DFT results

At the r2SCAN+rVV10 with HSE06 band edges level, the cubic SrZrO₃(110)/AlInAs₂(100) [zincblende (110)] heterointerface shows a valence band offset Ev(SrZrO₃) − Ev(AlInAs₂) of -3.38 eV and a conduction band offset Ec(SrZrO₃) − Ec(AlInAs₂) of 0.0697 eV.
According to r2SCAN+rVV10 with HSE06 band edges, the rhombohedral MoS₂(0001)/GaP(110) heterointerface has a valence band offset Ev(MoS₂) − Ev(GaP) of 0.203 eV and a conduction band offset Ec(MoS₂) − Ec(GaP) of -0.599 eV.
According to r2SCAN+rVV10 with HSE06 band edges, the RbErO₂(101̄4)/SiO₂(100) (P4₁2₁2) heterointerface (remark: 4f levels left out) has a valence band offset Ev(RbErO₂) − Ev(SiO₂) of 3.28 eV and a conduction band offset Ec(RbErO₂) − Ec(SiO₂) of 0.815 eV.
According to r2SCAN+rVV10 with HSE06 band edges, the MgF₂(110)/Y₂SiO₅(101̄) heterointerface has a valence band offset Ev(MgF₂) − Ev(Y₂SiO₅) of -3.67 eV and a conduction band offset Ec(MgF₂) − Ec(Y₂SiO₅) of -0.594 eV.
According to r2SCAN+rVV10 with HSE06 band edges, the K₃As(0001)/CuGaSe₂(103) heterointerface, coincidence cell 2 has a valence band offset Ev(K₃As) − Ev(CuGaSe₂) of 0.688 eV and a conduction band offset Ec(K₃As) − Ec(CuGaSe₂) of 0.0531 eV.
At the r2SCAN+rVV10 with HSE06 band edges level, the CaHI(001)/InP(110) heterointerface shows a valence band offset Ev(CaHI) − Ev(InP) of -1.38 eV and a conduction band offset Ec(CaHI) − Ec(InP) of 1.16 eV.
At the r2SCAN+rVV10 with HSE06 band edges level, the Ba₄As₂O(001)/AlGaN₂(010) [wurtzite (10-10)] heterointerface shows a valence band offset Ev(Ba₄As₂O) − Ev(AlGaN₂) of 1.63 eV and a conduction band offset Ec(Ba₄As₂O) − Ec(AlGaN₂) of -1.63 eV.
At the r2SCAN+rVV10 with HSE06 band edges level, 4H SiC(10-10) on I-42d AgGaSe2(103) shows a valence band offset Ev(SiC) − Ev(AgGaSe₂) of -0.615 eV and a conduction band offset Ec(SiC) − Ec(AgGaSe₂) of 1.14 eV.
According to r2SCAN+rVV10 with HSE06 band edges, Fm-3m LiF(100) on Fm-3m BaO(100) has a valence band offset Ev(LiF) − Ev(BaO) of -4.24 eV and a conduction band offset Ec(LiF) − Ec(BaO) of 4.38 eV.
According to r2SCAN+rVV10 with HSE06 band edges, P63mc CdBr2(0001) [4H polytype] on P-3m1 MgBr2(0001) has a valence band offset Ev(CdBr₂) − Ev(MgBr₂) of 0.103 eV and a conduction band offset Ec(CdBr₂) − Ec(MgBr₂) of -1.47 eV.
According to r2SCAN+rVV10 with HSE06 band edges, the AlAs(110)/LuN(100) heterointerface has a valence band offset Ev(AlAs) − Ev(LuN) of 0.364 eV and a conduction band offset Ec(AlAs) − Ec(LuN) of 1.28 eV.
According to r2SCAN+rVV10 with HSE06 band edges, the CaF₂(110)/Mg₂Sn(110) heterointerface has a valence band offset Ev(CaF₂) − Ev(Mg₂Sn) of -7.85 eV and a conduction band offset Ec(CaF₂) − Ec(Mg₂Sn) of 1.60 eV.
According to r2SCAN+rVV10 with HSE06 band edges, Fd-3m ZnAl2O4(111) on Pmc21 ScAlN2(100) [wurtzite (11-20)] has a valence band offset Ev(ZnAl₂O₄) − Ev(ScAlN₂) of -2.44 eV and a conduction band offset Ec(ZnAl₂O₄) − Ec(ScAlN₂) of -0.613 eV.
At the r2SCAN+rVV10 with HSE06 band edges level, the Cu₂MgSiSe₄(110)/monoclinic HfO₂(101̄) heterointerface shows a valence band offset Ev(Cu₂MgSiSe₄) − Ev(HfO₂) of 2.80 eV and a conduction band offset Ec(Cu₂MgSiSe₄) − Ec(HfO₂) of -0.747 eV.
According to r2SCAN+rVV10 with HSE06 band edges, the ScCl₃(0001)/hexagonal MoTe₂(0001) heterointerface has a valence band offset Ev(ScCl₃) − Ev(MoTe₂) of -3.73 eV and a conduction band offset Ec(ScCl₃) − Ec(MoTe₂) of 0.214 eV.
At the r2SCAN+rVV10 with HSE06 band edges level, P63mc AlN(11-20) on I4/mmm CsAuCl3(001) shows a valence band offset Ev(AlN) − Ev(CsAuCl₃) of -0.354 eV and a conduction band offset Ec(AlN) − Ec(CsAuCl₃) of 4.45 eV.